- Li2Pb3PaS6 [C2/m]: DFT (r2SCAN) magnetisation 0.040 T
- CaIrAl₂ [No. 62]: DFT (r2SCAN) volume 19 Å³ per atom
- YbPdGe₂ [No. 71]: DFT (r2SCAN) absorption of a small sphere in water (400 to 700 nm) 18 μm²/μm³, absorption of a small sphere in water (700 to 1350 nm) 5.9 μm²/μm³
- (C₃H₅ON₂)(NO₃) [No. 9]: r2SCAN+rVV10 energy above hull 532 meV/atom, cohesive energy 4.30 eV/atom, density 1.82 g/cm³
- Hf4RhAl [I422]: DFT (r2SCAN) (remark: metallic, and in good metals electrons carry most of the heat) bulk over shear modulus 3.29, longitudinal sound speed 3.97 km/s, transverse sound speed 1.85 km/s, mean sound speed 2.08 km/s, Debye temperature 230 K, minimum lattice thermal conductivity 0.59 W/(m K)
- K2Cu2HgCl6 [C2/m]: r2SCAN+rVV10 shifted to the HSE06 gap refractive index at long wavelengths 1.99, electronic permittivity 3.94, refractive index at 589 nm 2.30, birefringence at long wavelengths 0.105, birefringence at 589 nm 0.302, onset of direct absorption at 1 per μm 1.96 eV
- ThCr₂Si₂ [No. 139]: DFT (r2SCAN) field gradient Vzz (Th) -5.49 ×10²¹ V/m², field gradient's asymmetry (Th) 0.00, quadrupole coupling size (Th) 413 MHz, highest NQR line (Th) 124 MHz, field gradient Vzz (Cr) 1.83 ×10²¹ V/m², field gradient's asymmetry (Cr) 0.00
- YSc₅ [No. 189]: DFT (r2SCAN) energy of formation 0.0 eV per atom